Simulation summary

A neutral B vacancy (site 1 of 3) in LaB12Pb in P4/mmm (28-atom cell, from the pure elements) was studied in LDA (remark: doubtful: it includes the strain energy of another functional's geometry), where its E_f equals 3.36 eV.
A neutral Te monovacancy (next to 3 Bi and 3 Ge) in a sheet of Bi2GeTe4 (+3% in-plane biaxial strain, 28-atom supercell) was studied in PBE, where its geometric thickness (center to center of the outermost atoms) equals 11.00 Å, its average outward movement of the atoms coordinating the defect site equals -0.060 Å and its maximum host-atom displacement Δr_max equals 0.332 Å.
Within MS2, a neutral Sb monovacancy in rhombohedral AsBGaSb in R3m, rhombohedral (28-atom supercell, elemental reference states) (remark: doubtful: it includes the strain energy of another functional's geometry) is found to have an E_f of 4.31 eV.
Within PET-OMat-S (machine-learned potential), a neutral Ta monovacancy in trigonal C2NbTa in P3m1, trigonal (36-atom supercell, elemental reference states) is found to have an E_f of 4.39 eV.
Within rVV10, an As-on-Te substitution (site 3 of 3) in trigonal Mo2STe3 in P3m1, trigonal (sublattice concentration 1/12) is found to have a substitution energy E_sub of 0.24 eV.
Within r2SCAN, orthorhombic AsO8SbTa2 in Pnn2, orthorhombic (remark: doubtful: it includes the strain energy of another functional's geometry) is found to have a ΔEf of -2.39 eV atom⁻¹.
a tetragonal CoFe2Mn(110) slab in P4mm, tetragonal (d_slab = 3.9 Å) was studied in MACE-MPA-0 (machine-learned potential), where its E_surf equals 2.13 J/m^2.
Within PBEsol, an orthorhombic N2TaV(100) slab in Imm2, orthorhombic (d_slab = 5.7 Å) is found to have an E_surf of 3.39 J/m^2.
Within PBE+D3(BJ), a fcc calcium metal(110) slab in Fm-3m, cubic (d_slab = 7.8 Å) is found to have a DOS within ~0.2 eV of EF of 1.385 states/eV per atom.
an orthorhombic Mo2Si6W(001) slab in C222, orthorhombic (d_slab = 6.6 Å) was studied in PBE, where its E_surf equals 1.99 J/m^2.
Within r2SCAN, a neutral O monovacancy (next to 2 Ga and 1 Sc) in monoclinic Ga3O6Sc in Cm, monoclinic (30-atom supercell, elemental reference states) (remark: doubtful: it includes the strain energy of another functional's geometry) is found to have an E_f of 5.26 eV.
Neutral O in an interstitial position in trigonal HfTe2 (hafnium(IV) telluride) in P-3m1, trigonal (27-atom host supercell, Hf-rich regime) was studied in PBE (remark: doubtful: it includes the strain energy of another functional's geometry), where its E_f equals -2.06 eV.
Within SevenNet-0 (machine-learned potential), a Hg-on-Ga substitution (site 2 of 2) in tetragonal AlAs4Ga3 in P-4m2, tetragonal (+1% biaxial strain in the (001) plane, 1/12 doping) is found to have a substitution energy E_sub of 1.09 eV.
Within LDA, a neutral Sn-on-Si antisite in SnSi2 in I4/mmm (27-atom cell, Sn-rich) (remark: doubtful: it includes the strain energy of another functional's geometry) is found to have an E_f of 0.76 eV.
hexagonal Be9Ga2Mg in P-62m, hexagonal was studied in PET-OMAD-S (machine-learned potential), where its ΔEf equals 0.32 eV atom⁻¹.
A neutral O monovacancy (site 2 of 5) in monoclinic HfO7TiY2 in Cm, monoclinic (33-atom supercell, elemental reference states) was studied in MACE-MPA-0 (machine-learned potential), where its E_f equals 6.32 eV.